compound  symmetry  system  method  remark  defect formation energy [eV]  experiment
MgZn7S5Se3  #8  neutral Zn vacancy (site 5 of 7), 32-atom cell, from the pure elements  r²SCAN+D3(BJ)  -  4.28  -
Pd14CuBi  #38  neutral Pd vacancy (site 3 of 7), 32-atom cell, from the pure elements  optB86b-vdW  doubtful: it includes the strain energy of another functional's geometry  1.16  -
AuCuSn2  #1  neutral Cu interstitial, 24-atom cell, from the pure elements  PET-MAD-S 1.6 (machine-learned potential)  -  0.16  -
La2SnGe2  #127  neutral antisite La on the Sn sublattice, 30-atom cell, from the pure elements  vdW-DF3-opt2  doubtful: it includes the strain energy of another functional's geometry  0.29  -
SrCo2Ga2  #139  neutral antisite Co on the Ga sublattice, 25-atom cell, from the pure elements  HSE06 hybrid DFT  doubtful: it includes the strain energy of another functional's geometry  -4.71  -
IrCu2Al9  #123  neutral Al vacancy (site 1 of 4), 48-atom cell, from the pure elements  MACE-MPA-0 (machine-learned potential)  -  0.23  -
tellurium-I  -  neutral vacancy, 27-atom cell, from the pure elements  DFT (PBEsol)  doubtful  0.71  Te (P3121): vacancy formation energy 0.8 eV (single crystal, approximate, from quenched-in acceptor concentration attributed to vacancies, quenching)
In7GaP8  #42  neutral antisite P on the In sublattice (site 1 of 3), 32-atom cell, from the pure elements  DFT-LDA  doubtful: it includes the strain energy of another functional's geometry  2.24  -
SnSi3  #59  neutral antisite Si on the Sn sublattice, 32-atom cell, Sn-rich  r2SCAN meta-GGA  -  -0.27  -
MnFeSi2  #4  neutral Mn vacancy, 32-atom cell, from the pure elements  SevenNet-l3i5 (machine-learned potential)  -  1.11  -
FrRb3Se2  P-4m2  neutral Fr vacancy, 24-atom cell, from the pure elements  LAK  doubtful: it includes the strain energy of another functional's geometry  2.60  -
BaPt4In6  P-6m2  neutral In-on-Pt antisite (8-fold site), 33-atom cell, from the pure elements  HSE06 hybrid DFT  doubtful: it includes the strain energy of another functional's geometry  1.32  -
TiSnS3Se  P3m1  neutral S vacancy (site 2 of 6), 36-atom cell, from the pure elements  DFT-LDA  doubtful: it includes the strain energy of another functional's geometry  1.74  -
NbMo3S3Se5  #8  neutral Se vacancy (site 5 of 5), 24-atom cell, from the pure elements  HSE06 hybrid DFT  doubtful: it includes the strain energy of another functional's geometry  3.10  -
Ba3LaRu2O9  #194  neutral O interstitial, 30-atom cell, from the pure elements  HSE06 hybrid DFT  doubtful: it includes the strain energy of another functional's geometry  0.88  -
W2Sn2S7Se  #8  neutral S vacancy (site 5 of 5), 36-atom cell, from the pure elements  HSE06 hybrid DFT  doubtful: it includes the strain energy of another functional's geometry  1.20  -